First-principles data

crystal; system; functional; remark; result
gas-phase dissociation PhNHMe → C6H6N (SMILES [NH]c1ccccc1) + CH3; parent molecule: N-methylaniline; B2GP-PLYP-D3(BJ)//ωB97X-D3(BJ); "not checked against measurements; spin-contaminated"; energy required to break the bond at T = 0 K 3.19 eV
pristine Cu(111); "reaction [C5H9O2]* + Ru(tmm)(CO)3 → [C5H9O2]Ru(tmm)(CO)2* + CO (Ru(tmm)(CO)3 = tricarbonyl(trimethylenemethane)ruthenium) at a full inhibitor layer of pivalic acid (bound by tBuCOOH → C5H9O2* + ½ H2; 3.4 per nm²), 10 Pa gas pressure, 1.48 nm² cell"; transition-state theory on r²SCAN+rVV10; "not checked against measurements; a higher saddle may lie on the way; an unconfirmed saddle; with estimated vibrations"; "log10 of the net turnover frequency in s⁻¹ at 150 °C, neglecting competing reactions -28.0; log10 of the net turnover frequency in s⁻¹ at 250 °C, neglecting competing reactions -22.8; log10 of the net turnover frequency in s⁻¹ at 350 °C, neglecting competing reactions -19.2"